Computed values

GGA-PBEsol gives tetragonal InPS4 (space group I-4, No. 82) (+0.5% uniaxial strain along [001]) an energy relative to the unstrained cell of 0.024 meV/atom and a uniaxial stress, positive in tension of 0.072 GPa.

EAM (force field) predicts that rhombohedral Ta2Co3Cu (space group R-3m, No. 166) (+4.5% shear strain between [0001] and [1-100]) has an energy relative to the unstrained cell of 5.334 meV/atom and a shear stress of 2.911 GPa.

PET-OMat-S (machine-learned potential) gives antiperovskite Co4N (-1% uniaxial strain along [111]) an energy relative to the unstrained cell of 0.754 meV/atom and a uniaxial stress, positive in tension of -2.279 GPa.

CHGNet 0.3.0 (machine-learned potential) gives orthorhombic YMoO3 (space group Pnma, No. 62) (-1.2% uniaxial strain along [001]) (remark: not the ground state) an energy relative to the unstrained cell of 0.578 meV/atom and a uniaxial stress, positive in tension of -1.178 GPa.

GGA-PBEsol gives monoclinic InTaO4 (space group C2/m, No. 12) (+0.75% uniaxial strain along [010]) an energy relative to the unstrained cell of 0.550 meV/atom and a uniaxial stress, positive in tension of 1.645 GPa.

r²SCAN predicts that rhombohedral Lu2Al2GaN5 (space group R-3m, No. 166) (-3.6% uniaxial strain along [1-100]) has an energy relative to the unstrained cell of 13.90 meV/atom and a uniaxial stress, positive in tension of -12.36 GPa.

PET-OMat-S (machine-learned potential) predicts that rhombohedral TlAsF6 (space group R-3, No. 148) (-1.5% biaxial strain in the (11-20) plane) has an energy relative to the unstrained cell of 0.591 meV/atom and a mean in-plane stress, positive in tension of -0.447 GPa.

GFN1-xTB (tight binding) predicts that trigonal ordered Ga0.5Al0.5P (space group P3m1, No. 156) (+3% uniaxial strain along [11-20], other dimensions held) has an energy relative to the unstrained cell of 7.208 meV/atom and a uniaxial stress, positive in tension of 3.414 GPa.

r2SCAN+D3(BJ) predicts that monoclinic ordered As2Se1.5Te1.5 (space group Cm, No. 8) (-2% biaxial strain in the (100) plane) has an energy relative to the unstrained cell of 7.067 meV/atom and a mean in-plane stress, positive in tension of -2.300 GPa.

CAM-B3LYP gives wurtzite InN (space group P6_3mc, No. 186) (+3% shear strain between [1-100] and [0001]) an energy relative to the unstrained cell of 2.910 meV/atom and a shear stress of 1.968 GPa.

LDA predicts that hexagonal BaBr2 (+1.5% uniaxial strain along [1-100]) has an energy relative to the unstrained cell of 0.774 meV/atom and a uniaxial stress, positive in tension of 0.538 GPa.

GGA-PBEsol predicts that cubic ZrMnCoGe (space group F-43m, No. 216) (+3% biaxial strain in the (001) plane) has an energy relative to the unstrained cell of 25.70 meV/atom and a mean in-plane stress, positive in tension of 9.980 GPa.

TM gives MgCd4S2Se3 (space group R3m) (-4.5% uniaxial strain along [0001]) an energy relative to the unstrained cell of 9.249 meV/atom and a uniaxial stress, positive in tension of -2.247 GPa.

MACE-MPA-0 (machine-learned potential) gives trigonal CsCdTlCl6 (space group P312, No. 149) (+1.5% biaxial strain in the (0001) plane, other dimensions held) an energy relative to the unstrained cell of 1.845 meV/atom and a mean in-plane stress, positive in tension of 0.517 GPa.

r²SCAN predicts that rhombohedral Ti3Mo2Si2C7 (space group R3m, No. 160) (-0.75% biaxial strain in the (0001) plane) has an energy relative to the unstrained cell of 1.494 meV/atom and a mean in-plane stress, positive in tension of -2.453 GPa.

PET-OMat-S+D3(BJ) (machine-learned potential) predicts that delafossite AgInO2 (space group R-3m, No. 166) (-3% uniaxial strain along [11-20]) has an energy relative to the unstrained cell of 5.577 meV/atom and a uniaxial stress, positive in tension of -4.032 GPa.